- Ba2Zr2Ge3O12 in R-3: PBEsol theoretical bandgap 3.31 eV
- V2AlC MAX phase in P63/mmc: SCAN theoretical bandgap 0.00 eV; vs experiment: band gap 0 eV (MAX phase, a metal, no gap)
- alpha-GeTe in R3m, +1.5% biaxial strain in the (0001) plane: HSE06@PBE theoretical bandgap 0.94 eV; vs experiment: unstrained GeTe (R3m): optical gap 0.8 eV (crystalline, approximate absorption edge, probably Burstein-shifted above the true gap)
- antimony sesquioxide in Fdd2: HSE06@PBE theoretical bandgap 4.13 eV; vs experiment: Sb2O3 (senarmontite, Fd-3m): band gap 4.2 eV
- Si5GeN8 in Pm, (100) biaxial strain, ε = -2.4%: HSE06@PBE theoretical bandgap 5.69 eV
- HfSnSe2Te2, ultrathin sheet, biaxially strained in plane by +2.4%: PBE theoretical bandgap 0.00 eV
- HfNbC2 in P4/mmm, +1.6% biaxial strain in the (100) plane: WC theoretical bandgap 0.00 eV
- CsTlCl3 in Fm-3m: r2SCAN theoretical bandgap 1.23 eV; vs experiment: CsTlCl3 (perovskite): optical gap 2.5 eV (approximate)
- MgH4O2Cl2 in C2/m, under +3.38% shear between [001] and [010]: HSE06 theoretical bandgap 6.81 eV
- Ru2NiAl in Fm-3m, at 8 GPa: PBEsol theoretical bandgap 0.00 eV
- Ga2Al2SbAs3 in P-4m2: GW (G₀W₀@PBEsol) theoretical bandgap 1.36 eV
- barium dihydride in Pnma: HSE06 theoretical bandgap 3.71 eV
- SiGeO4 in Cmmm, on the lattice of TiGeO4: PBEsol theoretical bandgap 1.06 eV
- MgInAlO4 in Imma, uniaxial strain ε = -1% along [001]: HSE06@PBE theoretical bandgap 4.27 eV
- Sn4C9Si3 in P3m1, (0001) biaxial strain, ε = +1.6%: r2SCAN+SOC theoretical bandgap 0.00 eV
- γ''-iron mononitride, +1.6% uniaxial deformation along [110], cell otherwise fixed: PBE theoretical bandgap 0.00 eV
- CdHgSeTe in R3m, at 1 GPa: LDA theoretical bandgap 0.00 eV
- HgZnS2 in Cm, (010) biaxial strain, ε = -0.75%: PBE0@PBE theoretical bandgap 2.19 eV
- AgTa2Sb3 in P-4m2: LDA theoretical bandgap 0.00 eV
- lutetium monotelluride in P6_3/mmc: PBEsol theoretical bandgap 0.00 eV
- PtNiGeSi in Pm, +3% biaxial strain in the (100) plane, other dimensions held: PBE theoretical bandgap 0.00 eV
- ZrSe2, sheet: RPBE theoretical bandgap 0.61 eV
- ScLuAl2O6 in I-42m: PBE theoretical bandgap 3.01 eV
- scandium orthoaluminate in R3c, (0001) biaxial strain, ε = +1.5%: PBEsol theoretical bandgap 4.52 eV